Calculated properties

When the removal of one fluorine atom from an isolated GaFI2 molecule to leave GaI2 is calculated with B2GP-PLYP-D3(BJ)//ωB97X-D3(BJ) (remark: not checked against measurements), the bond dissociation energy at 0 K is 5.03 eV. When the reaction Hf(OtBu)4 → C16H35HfO4* + H* (by C-H scission; Hf(OtBu)4 = tetrakis(tert-butoxo)hafnium) at a full inhibitor layer of acetylacetone (enol) (bound by Hacac → C5H7O2* + ½ H2; 2.5 per nm²) on bare Ru(0001) (1.57 nm² cell, gas at 10 Pa) is calculated with transition-state theory on optB88-vdW//r²SCAN+rVV10 (remark: not checked against measurements; the inhibitors move aside, over an unknown barrier; with estimated vibrations), the log10 of the rate constant of the reaction from the adsorbed state in s⁻¹ (250 °C) is -6.9. When the band of the scissor of NH2 bonded to Si (2 modes per cell) at the reacting site after the step N-H* + HfCl4 → N-HfCl3* + HCl on Si(100)-(2×1), with one NH2 and one H on each dimer, and every NH2 on the same side of the row (1.2 nm² cell) is calculated with PBEsol (remark: not checked against measurements; the product may have lower forms), the infrared intensity (per cell, field normal to the surface) is 21 km/mol. We ran ωB97M-V//ωB97X-D3(BJ) on gaseous Al(iBu)Cl2 (name: dichloro(isobutyl)aluminium) and found that its vertical ionization energy is 10.25 eV and its adiabatic ionization energy is 9.26 eV. When C migration by the vacancy mechanism in alpha-Al2O3 [R-3c] (path: the lowest for long-range travel, on O's site, paired with a vacancy of O, charge -2) is calculated with r2SCAN (remark: a rival form or path lies close; not checked against measurements), the lowest principal value of the saddle's elastic dipole less the ground state's orientation average (positive if it expands the crystal) is 0.9 eV, the middle principal value of the saddle's elastic dipole less the ground state's orientation average (positive if it expands the crystal) is 7.4 eV and the highest principal value of the saddle's elastic dipole less the ground state's orientation average (positive if it expands the crystal) is 8.6 eV. We ran r²SCAN with a full core hole on an O atom (neighbours In at 2.06 Å (which has 7 O), In at 2.09 Å (6 O), In at 2.15 Å (5 O)) in amorphous InGaZnO_x (In/Ga/Zn molar ratio 3/1/1) (defect-free, melt-quenched sample 1, broadened by 1 eV, energy scale aligned to the experimental peak of ZnO) (remark: not checked against measurements; a learned potential made the glass) and found that its peak cross-section of the O K-edge absorption (1st of 3 peaks) is 0.99 Mb, its peak cross-section of the O K-edge absorption (2nd of 3 peaks) is 0.66 Mb and its peak cross-section of the O K-edge absorption (3rd of 3 peaks) is 0.72 Mb. When SiH4 on an otherwise clean Rh(111) surface (coverage 1.01 per nm², reacted: split into SiH (on Rh) and 3 × H (on Rh), 3 Si-H bonds opened) is calculated with RPBE, the shortest bond from adsorbate Si to surface Rh is 2.30 Å. We ran transition-state theory on HSE06-D3(BJ)//r²SCAN+rVV10 on the etch step (*O)3SiF + CF2(g) → (*O)2SiF-CF2-*O (CF2 inserting into the Si-O back bond) on amorphous SiO2 slab terminated with OH at an areal density of 4.1 nm⁻² (at a site with one Si that starts bonded to F at 1.56, O at 1.61, O at 1.62 and O at 1.63 Å, whose 1.61 Å bond breaks, 1.45 nm² cell) (remark: r2SCAN+rVV10 missed its lab check on barriers; one patch of a glass that a learned potential made; one site of one small amorphous model; the surface is metastable, as it has a lower form) and found that its log10 of the rate of crossing the barrier in s⁻¹ (from the gas at 1 Torr, per free site, 25 °C) is -4.4, its log10 of the rate of crossing the barrier in s⁻¹ (from the gas at 1 Torr, per free site, 250 °C) is -2.3, its log10 of the rate of crossing the barrier in s⁻¹ (from the gas at 1 Torr, per free site, 600 °C) is -1.0, its log10 of the rate constant of crossing the barrier in s⁻¹ (from the adsorbed state, 25 °C) is 0.8, its log10 of the rate constant of crossing the barrier in s⁻¹ (from the adsorbed state, 250 °C) is 5.1 and its log10 of the rate constant of crossing the barrier in s⁻¹ (from the adsorbed state, 600 °C) is 7.4. When the nickel–rubidium neutral-atom pair in isolation (screened-to-unscreened ratio of the internuclear potential, for the lowest state found) is calculated with scalar-relativistic r²SCAN (remark: not checked against measurements), the screening function (2 Å apart) is 1.99e-05, the screening function (2.2 Å apart) is -6.18e-05 and the screening function (2.4 Å apart) is -0.000160. When an O vacancy near the interface of SiO2 on Si0.5Ge0.5(001) strained to Si (2.7 Å into the amorphous SiO2 from interface 1, at a site bonded to 2 Si) is calculated with HSE06 (remark: one site in one model; one charge is only metastable; this method missed its lab check), the transition level above valence band of Si0.5Ge0.5 (+1/0) is -3.14 eV, the transition level below conduction band of Si0.5Ge0.5 (+1/0) is 3.88 eV, the transition level above valence band of amorphous SiO2 (+1/0) is 1.01 eV and the transition level below conduction band of amorphous SiO2 (+1/0) is 6.46 eV. When the reaction 2 NiCp2(g) + 3/2 SiH3Cl(g) → Ni2Si(s) + 4 CpH(g) + 1/2 SiHCl3(g) is calculated with CCSD(T) with measured sublimation enthalpies and rev-vdW-DF2's formation energy of the solid, the reaction enthalpy at 298 K is -2.24 eV. When gaseous Al(NH2)3 (name: triamidoaluminium) is calculated with PBE0-D3(BJ)//ωB97X-D3(BJ) (remark: not checked against measurements), the adiabatic ionization energy is 8.76 eV. We ran r2SCAN on an O atom (neighbours Ga at 1.84 Å (which has 3 O), Ga at 1.89 Å (4 O), Ga at 2.04 Å (6 O); 2.95 Å from the defect) at an O vacancy holding one H (charge +1; as H on metal; the missing O was bonded to 1 In and 2 Ga; nearest metals Ga at 1.7 Å, In at 2.0 Å, Ga at 2.8 Å, Ga at 2.9 Å and Ga at 3.3 Å) in amorphous InGaZnO_x (In/Ga/Zn molar ratio 2/3/1) (remark: such values missed their lab check; a learned potential made the glass) and found that its quadrupole coupling C_Q of ¹⁷O is 5.43 MHz and its field-gradient asymmetry η is 0.27. We ran r2SCAN on H at an interstitial site adjacent to a N-for-Te substitution (H_i–N_Te) in ZnTe (charge 0, C3v symmetry, local vibrational mode: the 4th highest of 5) and found that its share of the mode's kinetic energy (on the defect's N) is 0.78, its share of the mode's kinetic energy (on the defect's H) is 0.05, its share of the mode's kinetic energy (on a Zn 2.00 Å from the defect's N, the highest in share of 3 such) is 0.05, its share of the mode's kinetic energy (on a Zn 2.00 Å from the defect's N, the 2nd highest in share of 3 such) is 0.05, its share of the mode's kinetic energy (on a Zn 2.00 Å from the defect's N, the 3rd highest in share of 3 such) is 0.05 and its angle of the motion from a ⟨111⟩ direction (for the defect's N) is 0 degrees. We ran rev-vdW-DF2 on Ti(CH3)Cl2* + AlH3Cl* → TiH(CH3)Cl2* + AlH2Cl* on Al3Ti(110) (Al termination) (remark: this method puts whole depositions too far uphill) and found that its reaction energy (each species adsorbed separately) is -0.51 eV. We ran PBE0-D3(BJ)/SMD//B3LYP-D4 on the aqueous reaction H2F2O2Si2 (SMILES F[Si]1(F)O[SiH2]O1) + H2O → SiF2(OH)(OSiH2OH) (undissociated molecules at 1 mol/L in pure water, no explicit solvent) (remark: checked against only a few measurements) and found that its Gibbs energy of reaction at 25 °C is -106.0 kJ/mol. We ran harmonic transition-state theory on optB88-vdW//rev-vdW-DF2 on the reaction TiF4* + H* → TiF3* + HF* on N/Ti-terminated TiN(100) (remark: the same calculation in rev-vdW-DF2 missed its lab check on barriers; freeing the products takes more than this barrier; a reactant or product has no intact minimum) and found that its log10 of the forward rate constant in s⁻¹ (200 °C, per site at unit coverages) is -11.6, its log10 of the forward rate constant in s⁻¹ (300 °C, per site at unit coverages) is -7.2 and its log10 of the forward rate constant in s⁻¹ (400 °C, per site at unit coverages) is -4.1. We ran RPBE//r²SCAN+rVV10 on the reaction Ru(dmbd)(CO)3 → C9H9O3Ru* + H* (by C-H scission; Ru(dmbd)(CO)3 = tricarbonyl(2,3-dimethylbutadiene)ruthenium) on bare W(110) surface (surface cell area 1.13 nm²) (remark: not checked against measurements) and found that its reaction energy (from the separated reactants to the adsorbed products) is -2.30 eV. We ran HSEsol on a Ga monovacancy adjacent to a W-for-In substitution (V_Ga–W_In) in InGaZnO4 [P2/m] (no cation disorder, lowest-energy defect geometry at each charge) (remark: the supercell may bias an open shell's anisotropy; not checked against measurements) and found that its lowest principal value of the elastic dipole (positive if it expands the crystal) (charge +1, Fermi level at the valence band top) is -1.7 eV, its middle principal value of the elastic dipole (positive if it expands the crystal) (charge +1, Fermi level at the valence band top) is 2.3 eV and its highest principal value of the elastic dipole (positive if it expands the crystal) (charge +1, Fermi level at the valence band top) is 4.8 eV. We ran HSE06 ΔSCF on r²SCAN geometries on an In atom (neighbours O at 2.09, 2.10, 2.17 and 2.26 Å; H at 1.77 Å; nearest metal In at 3.24 Å; 1.77 Å from the defect) at an O vacancy holding one H (charge +1; as H on metal; the missing O was bonded to 2 In and 1 Ga; nearest metals In at 1.9 Å, In at 2.1 Å, Ga at 2.6 Å, Ga at 3.1 Å and Ga at 3.3 Å) in non-crystalline In-Ga oxide of metal composition In:Ga = 2:1 (remark: not checked against measurements; a learned potential made the glass; without the cell's charged background, about 0.2 eV higher per unit of positive charge) and found that its core-level In 3d binding-energy shift (relative to its element's mean in the defect-free film) is 0.09 eV. We ran scalar-relativistic r²SCAN on the neon–titanium neutral-atom pair in isolation (lowest-energy state found, separate α and β spatial orbitals) and found that its net number of unpaired spins (1.1 Å apart) is 2, its net number of unpaired spins (1.2 Å apart) is 2, its net number of unpaired spins (1.3 Å apart) is 2, its net number of unpaired spins (1.4 Å apart) is 2, its net number of unpaired spins (1.5 Å apart) is 2 and its net number of unpaired spins (1.8 Å apart) is 4. When the removal of one hydrogen atom from an isolated BH2(CF3) molecule to leave BH(CF3) is calculated with CCSD(T)//ωB97X-D3(BJ) (remark: not checked against measurements), the bond dissociation energy at 0 K is 4.56 eV. When LaLuO3 in its perovskite form ((001) film, -3% epitaxial strain, P21/m phase, pseudocubic a ≤ b, monodomain, at constant strain and T = 0 K) is calculated with LDA (remark: not checked against measurements), the permittivity between fields of ±1 MV/cm (normal to the film) is 35.5, the polarization induced by 1 MV/cm (normal to the film) is 3.05 μC/cm² and the energy density stored at 1 MV/cm (normal to the film) is 1.54 J/cm³. When magnesium and hafnium co-doped zinc blende GaN, 8.33 at.% Mg and 8.33 at.% Hf on the cation sublattice (zero stress, one Ga40Mg4Hf4N48 special quasirandom structure (SQS)) is calculated with LDA (remark: not checked against measurements), the lattice constant a is 4.509 Å. When the reaction N-H* + AlCl3 → N-AlCl2* + HCl on a-Si3N4 with 4.3 NH2/nm² and 4.3 NH/nm² (supercell area 1.16 nm², p_gas = 10 Pa) is calculated with transition-state theory on HSE06-D3(BJ)//r²SCAN+rVV10 (remark: r2SCAN+rVV10 missed its lab check on sticking probabilities; its edge-sharing tetrahedra may be unusually reactive; one patch of a glass that a learned potential made; the slab has a lower form), the Arrhenius activation energy of the reaction from the adsorbed state (250 °C) is 1.13 eV, the log10 of the rate constant of the reaction from the adsorbed state in s⁻¹ (250 °C) is 1.5 and the log10 of the reaction probability per collision (250 °C) is 0.0. We ran r²SCAN ΔSCF on r²SCAN+rVV10 geometries on a C atom (bonded to H, 2 C and Al; one of 3 alike) of gaseous triisopropylaluminium (Al(iPr)3) (in the isolated-molecule limit) (remark: its lab check passed, but lacked some of these elements) and found that its core-level C 1s binding energy (from the vacuum level, calibrated to one measured line) is 289.31 eV, its core-level C 1s binding-energy shift (relative to C bonded to 4 H in gaseous CH4) is -1.53 eV, its initial-state part of the C 1s shift (relative to C bonded to 4 H in gaseous CH4) is -0.08 eV and its final-state (screening) part of the C 1s shift (relative to C bonded to 4 H in gaseous CH4) is -1.45 eV. We ran a collision-limit estimate on CCSD(T)//PBE0-D3(BJ) on the gas-phase reaction Ti(allyl)Cl3 → TiCl3 + allyl (remark: not checked against measurements; the program warned about an electronic state) and found that its log10 of an upper bound on the high-pressure rate constant in s⁻¹ (200 °C) is -2.3, its log10 of an upper bound on the high-pressure rate constant in s⁻¹ (300 °C) is 1.3 and its log10 of an upper bound on the high-pressure rate constant in s⁻¹ (400 °C) is 3.9. We ran PBE0-D3(BJ)/SMD//B3LYP-D4 with no outer waters and a literature proton hydration energy on the dissociation C2H3N3 ⇌ C2H2N3⁻ + H⁺ in water (ligand, in any protonation state: 1,2,4-triazole) (remark: the same calculation in ωB97M-V/SMD missed its lab check; the method's mean absolute error on like measurements is 3.8 log units) and found that its pKa at 25 °C is 16.2. When the reaction Ti(N(CH3)2)4* → Ti(CH3NCH2)(N(CH3)2)3* + H* on Al-terminated γ-TiAl(110) is calculated with r²SCAN+rVV10//rev-vdW-DF2 (remark: this method puts whole depositions too far uphill; the slab's lower magnetic state isn't used), the reaction energy (each species adsorbed separately) is -0.46 eV. When the reaction Ru(EtCp)(NC4H4) → C11H12NRu* + H* (by C-H scission; Ru(EtCp)(NC4H4) = (ethylcyclopentadienyl)(pyrrolyl)ruthenium) on clean C54-TiSi2(001) (supercell area 1.57 nm², p_gas = 10 Pa) is calculated with transition-state theory on rev-vdW-DF2//r²SCAN+rVV10 (remark: this method missed its lab check on sticking probabilities; its electronic state is in doubt; the slab has a lower form), the log10 of the reaction probability per collision (250 °C) is 0.0. When a Ga vacancy near the interface of Al2O3 on GaN(0001) (6.1 Å into the GaN from interface 1, the Ga face, (0001), of GaN against Al2O3, at a site bonded to 4 N, Fermi level at the VBM of GaN, against α-Ga) is calculated with HSE06 (remark: one site in one model; a broken-symmetry spin state; a hybrid's energy for a metal is a doubtful reference; not checked against measurements), the formation energy (charge +1) is 7.15 eV. We ran optB88-vdW//r²SCAN+rVV10 on tetrakis(dimethylamido)hafnium adsorbed on a full inhibitor layer of acetic acid (bound by AcOH + OH* → C2H3O2* + H2O; 6.7 per nm²) on a-HfO2 slab with 6.7 surface OH per nm² (surface cell area 1.19 nm²) (remark: not checked against measurements; one patch of a glass that a learned potential made) and found that its molecular adsorption energy (negative if bound) is -1.19 eV.